{"compound": "Fe3RhPd2", "space_group": "Cmmm", "method": "DFT-r2SCAN", "C66 [GPa]": 38.1}
{"compound": "monoclinic Mn1 Pd4 Sb1", "space_group": "C2/m", "method": "r2SCAN+SOC", "orbital magnetic moment of manganese with spins along the b axis [Bohr magnetons]": 0.020, "Mn orbital moment for magnetization along [0.88 0 1] [Bohr magnetons]": 0.012}
{"compound": "cubic Cu1 Fe1 Hf1 Zr1", "space_group": "F4̄3m", "method": "DFT-r2SCAN", "Curie temperature TC [K]": 423}
{"compound": "tetragonal In1 Pd2 Sm2", "space_group": "P4/mbm", "method": "DFT-r2SCAN", "energy above the convex hull [meV/atom]": 0.0}
{"compound": "rhombohedral Fe8 Nb3 Ni1", "space_group": "R3m", "method": "r2SCAN+SOC", "magnetic anisotropy constant K [MJ/m³]": -0.016, "magnetocrystalline anisotropy (MCA) [meV per magnetic atom]": -0.0018}
{"compound": "orthorhombic Hg1 Rb2 Se2", "space_group": "Ibam", "method": "r2SCAN+rVV10", "absolute value of the nuclear quadrupole coupling constant of mercury [MHz]": 38.6, "highest zero-field quadrupole resonance frequency of the Hg nuclei [MHz]": 20.7}
{"compound": "triclinic Fe2 Ge1 O5", "space_group": "P1̄", "method": "DFT-r2SCAN", "Curie–Weiss temperature [K]": -320}
{"compound": "monoclinic Au1 Fe3 Pd6", "space_group": "P2₁/m", "method": "DFT-r2SCAN", "main component Vzz of the EFG tensor at Au [×10²¹ V/m²]": 5.21, "gold electric field gradient (EFG) asymmetry parameter": 0.03, "absolute value of the nuclear quadrupole coupling constant of gold [MHz]": 69.0, "highest zero-field quadrupole resonance frequency of the Au nuclei [MHz]": 34.5}
{"compound": "HgGa4As4Se", "space_group": "R3m", "system": "holes", "method": "r2SCAN+SOC", "remark": "The undoped crystal's own electrons and holes change the coefficient by 10 μV/K or more up to 10¹⁸ per cm³ at 600 K and up to 10¹⁹ at 900 K, and the second set's often at heavier doping and lower temperature too. Those values, of which some even have their sign reversed, hang on the gap, and on giving electrons and holes the same relaxation time. r2SCAN usually makes a gap too narrow. HSE06 gives these bands a gap of 0.90 eV", "thermopower at room temperature for a doping level of 1e+21 cm⁻³ [μV K⁻¹]": 37}
{"compound": "tetragonal Al2 Ca1 Te4", "space_group": "P4/nbm", "system": "point defect Mn_Al, 2c position, (x, y, z) = (0.75, 0.25, 0), growth chemical potentials minimizing the defect's E_form", "method": "r2SCAN+rVV10 with HSE06 band edges", "defect formation energy of the +1 charge state for EF at the valence band edge [eV]": 0.79, "defect formation energy of the 0 charge state for EF at the valence band edge [eV]": 0.97}
{"compound": "film of cubic C(100) on tetragonal AgAuF₄(100)", "method": "r2SCAN+rVV10 with HSE06 band edges", "ΔEv (film relative to the substrate) [eV]": -0.14, "ΔEc (film relative to the substrate) [eV]": 2.86}
{"compound": "Ca2B2O5", "space_group": "P212121", "system": "electrons", "method": "HSE06+SOC", "thermopower at 600 K for a doping level of 1e+18 cm⁻³ [μV K⁻¹]": -504, "thermopower at 600 K for a doping level of 1e+19 cm⁻³ [μV K⁻¹]": -308, "thermopower at 600 K for a doping level of 1e+20 cm⁻³ [μV K⁻¹]": -132}
{"compound": "orthorhombic Co1 Cs1 Sc1 Te3", "space_group": "Cmcm", "method": "r2SCAN+rVV10 shifted to the HSE06 gap", "optical absorption coefficient for vertical transitions at a wavelength of 589 nm [per μm]": 15, "ideal solar cell efficiency for a 0.5 μm thick absorber with direct absorption only [%]": 27.4}
{"compound": "orthorhombic Ga2 La6 Sn1", "space_group": "Immm", "method": "DFT-r2SCAN", "elastic anisotropy (universal index)": 0.50}
{"compound": "monoclinic Mn2 Ni5 Zn2", "space_group": "C2/m", "method": "r2SCAN+SOC", "orbital magnetic moment of manganese with spins along the b axis [Bohr magnetons]": 0.016, "Mn orbital moment for magnetization along [0.06 0 1] [Bohr magnetons]": 0.017}
{"compound": "RuSr on amorphous SiO2", "method": "DFT-r2SCAN", "remark": "a learned potential made the glass; the effective work function missed its lab check", "ideal work of separation with unrelaxed surfaces [J/m^2]": 1.905}
{"compound": "Co₈₆Y₁₄ glass", "method": "DFT-r2SCAN", "remark": "a learned potential made the glass; the density missed its lab check", "mean coordination by solid-angle shells": 12.185, "mean bond length by solid-angle shells [Å]": 2.658}
{"compound": "orthorhombic Al1 N1 O2 Zn2", "space_group": "Cmc2₁", "system": "point defect O_N, reservoirs: phases into which the host would decompose", "method": "r2SCAN with HSE06 band edges", "remark": "further charges may be stable", "defect formation energy of the 0 charge state for EF at the valence band edge [eV]": 1.09}
{"compound": "tetragonal Fe2 Ge1 Pt1", "space_group": "P4/mmm", "method": "DFT-r2SCAN", "main component Vzz of the EFG tensor at Pt [×10²¹ V/m²]": -20.9, "platinum electric field gradient (EFG) asymmetry parameter": 0.00}
{"compound": "tetragonal B1 Ca3 N3", "space_group": "P4/mmm", "system": "point defect Bᵢ, optimal growth conditions for forming the defect", "method": "r2SCAN with HSE06 band edges", "remark": "further charges may be stable", "defect formation energy of the +3 charge state for EF at the valence band edge [eV]": -1.43, "defect formation energy of the +2 charge state for EF at the valence band edge [eV]": -0.28}
{"compound": "amorphous As17Sb13Se55.3Te14.7", "method": "DFT-HSE06", "remark": "a learned potential made the glass; the network and its density may be an artifact of the potential", "theoretical band gap excluding tail states [eV]": 1.819}
{"compound": "orthorhombic B2 Fe3 Ni1", "space_group": "Fmm2", "method": "r2SCAN+SOC", "magnetic anisotropy constant K [MJ/m³]": 0.072, "magnetocrystalline anisotropy (MCA) [meV per magnetic atom]": 0.0081}
{"compound": "Nb3V8Pt", "space_group": "R3m", "method": "DFT-r2SCAN", "main component Vzz of the EFG tensor at Pt [×10²¹ V/m²]": 3.24, "platinum electric field gradient (EFG) asymmetry parameter": 0.00}
{"compound": "MgAuZn", "space_group": "P63/mmc", "method": "DFT-r2SCAN", "main component Vzz of the EFG tensor at Au [×10²¹ V/m²]": 20.0, "gold electric field gradient (EFG) asymmetry parameter": 0.00}